Calculated properties

At the HSE06-D3(BJ)//r2SCAN+rVV10 level, the etch step (*O)Si(OH)3 + H2O(g) → *OH + Si(OH)4(g) (H2O breaking the last Si-O back bond; once the site has reacted with 2 H2O) on amorphous SiO<sub>2</sub> with a free OH density of 1.4 nm⁻² (at the Si that starts bonded to O at 1.61, O at 1.63, O at 1.63 and O at 1.63 Å, whose 1.63 Å bond breaks, 1.45 nm² cell) (remark: one patch of a glass that a learned potential made; one site of one small amorphous model; the reference surface relaxed to a lower form; the surface is metastable, as it has a lower form) shows a lowest unoccupied level of the slab (after the step, with any gaseous product gone, relative to vacuum) of -1.59 eV.
According to r2SCAN+rVV10, the etch step (*Si)2(*SiH)SiH + CF3(g) → (*Si)2(*SiH)Si• + CHF3(g) (CF3• taking H) on (100) silicon with a 2×1 dimer reconstruction and every dimer atom singly H-terminated (1.18 nm² cell) (remark: its k-points omit Γ, so the gap may be too wide) has a lowest unoccupied level of the slab (after the step, with any gaseous product gone, relative to vacuum) of -3.98 eV.
At the r2SCAN+rVV10 level, the reaction Ga(C2H5)2* → GaC2H5* + H* + C2H4(g) (β-hydride elimination; the group's β H atom goes to a surface Ga atom that is three or more bonds from its site) at two bonded surface atoms (Ga-H and P-Ga(C2H5)2) on otherwise clean GaP(110) surface (1.25 nm² cell) (remark: its k-points omit Γ, so the gap may be too wide) shows a lowest unoccupied level of the slab (after the step, with any gaseous product gone, relative to vacuum) of -3.36 eV.